Within optB88-vdW//r2SCAN+rVV10, the reaction MoO2Cl2 → MoO2Cl* + Cl* at a full inhibitor layer of acetic acid (bound by AcOH → C2H3O2* + ½ H2; 7.6 per nm²), less one molecule per cell, on pristine Ru(0001) (in-plane cell area 1.57 nm²) (remark: not checked against measurements) is found to have a final-state energy with products adsorbed, relative to reactants at infinite separation of -0.49 eV.
the surface reaction CH2C(ads) + O(ads) → CHC(ads) + OH(ads) on Mo(110) was studied in optB88-vdW//rev-vdW-DF2 (remark: not checked against measurements), where its ΔE of reaction with adsorbates at infinite separation equals 0.22 eV.
The reaction O-H* + Hf(MeCp)2Me(OMe) → O-Hf(MeCp)2(OMe)* + CH4 (Hf(MeCp)2Me(OMe) = methoxo(methyl)bis(methylcyclopentadienyl)hafnium) at a full inhibitor layer of trimethoxy(propyl)silane (bound by Si(nPr)(OMe)3 + H* → SiC5H13O2* + CH4O; 2.8 per nm²), less one molecule per cell, on non-crystalline SiO2 with 4.1 surface OH groups per square nanometer (in-plane cell area 1.45 nm²) was studied in HSE06-D3(BJ)//r2SCAN+rVV10 (remark: not checked against measurements; one patch of a glass that a learned potential made; the separated products may be too high; the slab has a lower form), where its reaction energy from the separated reactants to the separated products equals -1.61 eV.
the reaction Ir(MeCp)* + O* → Ir(cyclo[C(CH2)CHCHCHCH])* + OH* on Ir(111) was studied in optB88-vdW//rev-vdW-DF2 (remark: this method puts whole depositions too far uphill), where its ΔE of reaction with adsorbates at infinite separation equals 0.43 eV.